Computed values

Within r²SCAN, Ba4RuIr2O10 (Cmc21) is found to have a DOS effective mass md* of the conduction band of 9.0 mₑ, a CB effective density of states at 300 K of 6.7e+20 per cm³, an energy distance to the next-lowest conduction band with the same spin orientation of 0.00 eV, a spin splitting between the conduction band edges of 0.22 eV, a hole effective mass mp* of 3.5 mₑ and a hole density-of-states effective mass of 5.6 mₑ. trigonal CsK₃Na₂Sb₂ (cesium potassium sodium antimonide) (P3m1) was studied in r2SCAN+rVV10, where its DOS effective mass md* of the conduction band equals 0.17 mₑ, its CB effective density of states at 300 K equals 1.8e+18 per cm³, its energy separation between the two lowest conduction bands equals 1.78 eV, its hole effective mass mp* equals 2.6 mₑ, its hole density-of-states effective mass equals 3.9 mₑ and its valence-band effective DOS at 300 K equals 2e+20 per cm³. Within r²SCAN, tetragonal Li₈N₂Te (I4₁md) is found to have a DOS effective mass md* of the conduction band of 2.4 mₑ, a CB effective density of states at 300 K of 9.6e+19 per cm³, an energy separation between the two lowest conduction bands of 0.46 eV, a hole effective mass mp* of 3.0 mₑ, a hole density-of-states effective mass of 3.9 mₑ and a valence-band effective DOS at 300 K of 1.9e+20 per cm³. cubic Cs₂UI₆ (cesium uranium iodide) (Fm3̄m) was studied in r2SCAN+U, where its DOS effective mass md* of the conduction band equals 18 mₑ, its CB effective density of states at 300 K equals 2e+21 per cm³, its energy distance to the next-lowest conduction band with the same spin orientation equals 0.27 eV, its hole effective mass mp* equals 5.7 mₑ, its hole density-of-states effective mass equals 7.7 mₑ and its valence-band effective DOS at 300 K equals 5.3e+20 per cm³. Within r²SCAN, rhombohedral K₂TiSi₃O₉ (R3) is found to have a DOS effective mass md* of the conduction band of 24 mₑ, a CB effective density of states at 300 K of 3e+21 per cm³, an energy separation between the two lowest conduction bands of 0.00 eV, a hole effective mass mp* of 8.7 mₑ, a hole density-of-states effective mass of 11 mₑ and a valence-band effective DOS at 300 K of 9e+20 per cm³. Within r²SCAN, monoclinic Ag₅In₂F₁₂ (silver indium fluoride) (C2/m) is found to have a DOS effective mass md* of the conduction band of 8.7 mₑ, a CB effective density of states at 300 K of 6.5e+20 per cm³, an energy distance to the next-lowest conduction band with the same spin orientation of 0.65 eV, a hole effective mass mp* of 2.0 mₑ, a hole density-of-states effective mass of 6.9 mₑ and a valence-band effective DOS at 300 K of 4.6e+20 per cm³. triclinic BaAl₂(CO₃)₂(OH)₄·3H₂O (P1̄) was studied in r2SCAN+rVV10, where its DOS effective mass md* of the conduction band equals 0.70 mₑ, its CB effective density of states at 300 K equals 1.5e+19 per cm³, its energy separation between the two lowest conduction bands equals 0.54 eV, its hole effective mass mp* equals 10 mₑ, its hole density-of-states effective mass equals 9.2 mₑ and its valence-band effective DOS at 300 K equals 7e+20 per cm³. Within r2SCAN+U+rVV10, monoclinic KYCoBr₆ (potassium yttrium cobalt bromide) (C2) is found to have a DOS effective mass md* of the conduction band of 17 mₑ, a CB effective density of states at 300 K of 1.7e+21 per cm³, an energy distance to the next-lowest conduction band with the same spin orientation of 0.46 eV, a hole effective mass mp* of 11 mₑ, a hole density-of-states effective mass of 11 mₑ and a valence-band effective DOS at 300 K of 8.7e+20 per cm³.